First-principles data

r2SCAN+rVV10 predicts that zinc blende AlN with In on 25% of the cation sites (stress-free, one quasi-random Al36In12N48 cell) (remark: not checked against measurements) has an energy relative to the wurtzite phase of -18.6 meV per formula unit.
PBEsol ΔSCF on r2SCAN+rVV10 geometries predicts that a C atom (bonded to 3 H and C; one of 3 alike) of intact adsorbed GaEt3 on hydroxylated (-111) surface of monoclinic HfO2 with 2.3 terminal and 2.3 bridging OH groups per nm² (adsorbate coverage of 0.76 per nm²) (remark: not checked against measurements) has a C 1s binding energy shift relative to C bonded to 3 H and C in gas-phase GaEt3 of -0.92 eV.
optB88-vdW//rev-vdW-DF2 predicts that OSiO adsorbed on the (111) facet of CoSi2 with Si as the terminating layer (remark: the same calculation in rev-vdW-DF2 missed its lab check) has a formation energy w.r.t. H2O(g) + SiH4(g) + H2(g) of -2.53 eV.
optB88-vdW//rev-vdW-DF2 gives CH3C(C)CCH2/Ru(0001) (remark: the same calculation in rev-vdW-DF2 missed its lab check) a formation energy referenced to gas-phase CH4 and H2 of 3.84 eV.
transition-state theory on optB88-vdW//r2SCAN+rVV10 gives the reaction HfCl4 → HfCl3* + Cl* on bare iridium(111) (surface cell area 1.02 nm², p = 10 Pa) (remark: r2SCAN+rVV10 missed its lab check on sticking probabilities; the product can fall back, so it assumes a further step that takes 1 s) a log₁₀ of the net reaction rate per surface site (s⁻¹) at 150 °C, side reactions ignored of -3.3, a log₁₀ of the net reaction rate per surface site (s⁻¹) at 250 °C, side reactions ignored of -2.5, a log₁₀ of the net reaction rate per surface site (s⁻¹) at 350 °C, side reactions ignored of -2.5 and a log₁₀ of the net reaction rate per surface site (s⁻¹) at 450 °C, side reactions ignored of -3.8.
scalar-relativistic Hartree-Fock predicts that the Co–Ni pair (neutral atoms, isolated) (lowest-energy electronic solution found, vs. two non-interacting atoms) (remark: not checked against measurements) has an energy relative to the separated atoms at R = 1.2 Å of 33.70 eV, an energy relative to the separated atoms at R = 1.3 Å of 22.98 eV, an energy relative to the separated atoms at R = 1.4 Å of 15.87 eV, an energy relative to the separated atoms at R = 1.5 Å of 11.35 eV, an energy relative to the separated atoms at R = 1.6 Å of 8.372 eV and an energy relative to the separated atoms at R = 1.8 Å of 4.597 eV.
transition-state theory on rev-vdW-DF2//r2SCAN+rVV10 predicts that the reaction [C4H9S]* + MoCl5 → Cl* + [C4H9S]MoCl4 at a full inhibitor layer of butanethiol (bound by BuSH → C4H9S* + ½ H2; 5.6 per nm²), less one molecule per cell, on clean (100) surface of TiN (surface cell area 1.78 nm², p = 10 Pa) (remark: not checked against measurements; from a constrained structure, not a true saddle; other bonds change too; the adsorbed precursor is ionized, so this holds only at about one per cell; the reference layer relaxed to a lower form; the top may be a constrained point on the way into the layer; with estimated vibrations) has a log₁₀ of the net reaction rate per surface site (s⁻¹) at 250 °C, side reactions ignored of -2.0, a log₁₀ of the net reaction rate per surface site (s⁻¹) at 400 °C, side reactions ignored of -1.8 and a log₁₀ of the net reaction rate per surface site (s⁻¹) at 550 °C, side reactions ignored of -1.6.
RPBE + defect scattering theory gives Al vacancy in Al3Sc (space group Pm-3m) (remark: not checked against measurements) a dρ_0/dc (c → 0) of 10.6 μΩ cm per at.%.
r2SCAN+rVV10 gives a shorted FeCAP made of (001)-oriented Pca21 Hf0.5Zr0.5O2 and W(110) electrodes (8 cation planes thick, ordered alloy, bcc W strained to fit the film, abrupt single-domain model, polarization counted from cubic fluorite, with Al in place of all the outermost cations and 1/2 O removed for each outermost cation at its top interface) (remark: not checked against measurements; such voltages were far off in lab checks, mostly with the wrong sign) a built-in voltage (ΦBn,top − ΦBn,bottom)/q at D = 0 of 0.16 V.
rev-vdW-DF2 gives the surface reaction CCCHO* + O* ⟶ CCCO* + OH* on the Cu(111) slab a C-H bond length in the transition state (breaking bond) of 1.35 Å, a length of the forming H-O bond in the transition state of 1.27 Å, an imaginary frequency of the transition state (magnitude, rigid slab) of 1311 cm-1, a Bader charge on the adsorbate in the transition state (net) of -1.31 e and a ΔZPE‡ (forward) of -0.15 eV.
r2SCAN molecular dynamics predicts that a recoiling C atom in SiC (space group No. 216) (one 27.1 eV recoil event along [0.75 0.4 1] in a 184-atom cell at 0 K, 4-fold coordinated by Si, launched 54° from the vector to a bonded neighbour, initial line of flight passing 1.0 Å from the C atom 2.9 Å ahead) has a PE at 23.74 fs, referenced to the perfect lattice of 16.65 eV, a PE at 36.39 fs, referenced to the perfect lattice of 20.88 eV, a PE at 55.94 fs, referenced to the perfect lattice of 22.33 eV, a PE at 82.42 fs, referenced to the perfect lattice of 20.84 eV, a PE at 121.81 fs, referenced to the perfect lattice of 19.16 eV and a PE at 181.83 fs, referenced to the perfect lattice of 18.04 eV.
CCSD(T)//ωB97X-D3(BJ) gives the reaction NFBr(g) + e⁻ → NF⁺(g) + Br(g) + 2e⁻ (remark: not checked against measurements) a thermochemical threshold at 0 K of 13.61 eV.
ωB97M(2)//PBE0-D3(BJ) predicts that the gas-phase reaction Te(NMe2)2 + H2O → Te(NMe2)(OH) + HNMe2 (remark: not checked against measurements; the barrier from the reactants' complex may be much higher) has a single-step enthalpy of the transition state relative to separated reactants at 298 K of 37.3 kJ/mol.
LAK on r2SCAN geometries predicts that a Zn atom (bonded to 4 O; to 5 O without the defect; 2.51 Å from the defect) at an O vacancy (charge +2; the missing O was bonded to 2 In, 1 Ga and 1 Zn; nearest metals In at 2.4 Å, In at 2.5 Å, Zn at 2.5 Å, Ga at 2.9 Å and Ga at 3.4 Å) in melt-quenched amorphous InGaZnO4 (quench rate 3 K/ps) (remark: such values missed their lab check; a learned potential made the glass) has a QCC C_Q for Zn-67 of 31.5 MHz.
rev-vdW-DF2 predicts that breakdown of CH2NH2 already adsorbed on Hf/N-terminated HfN(100) into CH2* and NH2* (remark: this method missed its lab check; the program warned about an electronic state) has a reaction barrier measured from the adsorbed reactant of 1.12 eV.
CCSD(T)//PBE0-D3(BJ) predicts that the gas-phase reaction MoO2HBr → MoO2 + HBr (remark: not checked against measurements; a large T1 diagnostic) has a ΔrH(298 K) of 316.9 kJ/mol.
ωB97M-V//ωB97X-D3(BJ) gives MgH(NH2)⁻(g) → Mg(NH2)(g) + H⁻(g) (remark: not checked against measurements; the ion is at best metastable) an E_diss at 0 K of 2.33 eV.
PBEsol predicts that Ti-site co-substituted CaTiO3 perovskite (1 Ga + 1 Nb, 8-f.u. cell) (most stable configuration found, fully relaxed, P1 symmetry, pseudocubic a ≤ b ≤ c, clamped single-domain values at 0 K) (remark: the same calculation in r2SCAN+rVV10 missed its lab check; functionals disagree on how polar it is; seems to include a switch that may be irreversible; the cell is polar, so this may be a frozen ferroelectric's response; r2SCAN+rVV10 overestimates undoped CaTiO3's permittivity) has an effective k value along b over ±1 MV/cm of 160, a ΔPb at 1 MV/cm (stiffer polarity) of 10.68 μC/cm2, a charged energy density for a b-axis field of 1 MV/cm with the dielectrically stiffer polarity of 4.10 J/cm³, a b-axis polarisation at 1 MV/cm relative to zero field (softer sense) of 17.56 μC/cm2 and an energy-storage density W at E = 1 MV/cm (E ∥ b, softer polarity) of 4.94 J/cm³.
RPBE//r2SCAN+rVV10 predicts that the reaction SiH4(g) + Cl* → H* + SiH3Cl(g) (exchange with a surface group; the two bonds swap partners) at a surface Si atom on Cl-terminated Si(001)-(2×1) with one subsurface P atom directly below the reaction site (periodic surface cell, 2.36 nm²) (remark: not checked against measurements) has an activation energy with respect to the adsorbed reactant of 1.92 eV, an apparent activation energy (TS relative to the separated reactants) of 2.00 eV and an Eb,rev referenced to the adsorbed products of 1.05 eV.
PBE0-D3(BJ) on r2SCAN+rVV10 geometries predicts that the reaction Si-H + HF → Si-F + H2 of one molecule with one Si-H bond in SiN:H (Si-rich, amorphous, H content 13 at.%, model Si52N56H16) (at one 1.48 Å bond picked as typical, with the attacked Si bonded to 1 H, 2 N and 1 Si, and the leaving H to 1 Si) (remark: the same calculation in r2SCAN+rVV10 missed its lab check on reaction energies; the glass is a bond-switching model) has an energy change on reaction (starting from the free gas and the empty glass, by-product lost to the gas phase, negative if energetically favoured) of -1.11 eV.
scalar-relativistic r2SCAN predicts that the F–Mg pair (neutral atoms, isolated) (lowest of the calculated electronic states) has a HOMO eigenvalue at an interatomic distance of 0.1 Å of -2.49 eV, a HOMO eigenvalue at an interatomic distance of 0.15 Å of -1.79 eV, a HOMO eigenvalue at an interatomic distance of 0.2 Å of -5.47 eV, a HOMO eigenvalue at an interatomic distance of 0.25 Å of -8.21 eV, a HOMO eigenvalue at an interatomic distance of 0.3 Å of -6.57 eV and a HOMO eigenvalue at an interatomic distance of 0.35 Å of -5.49 eV.
ωB97M-V//ωB97X-D3(BJ) predicts that gas-phase Pd–Br bond cleavage in PdBr⁻ yielding Pd⁻ + Br (remark: not checked against measurements; includes a large, rough spin-orbit shift) has an E_diss at 0 K of 4.13 eV.
r2SCAN on PBEsol geometries predicts that randomly placed interstitial N atoms in TiSi2 (space group No. 70) (6.2 for every 100 atomic sites of the perfect crystal) has a N(EF) of 0.35 states/(eV atom).
HSE06 gives a Si atom (bonded to 4 O at 1.61 to 1.64 Å; 2.3 Å into the amorphous SiO2 from the SiO2/HfO2 interface nearest the channel's upper face) in a stack of HfO2/SiO2 on Si(001) (model 2) (remark: one small model of the interface) a Si IAO charge (ground state) of 1.78 e.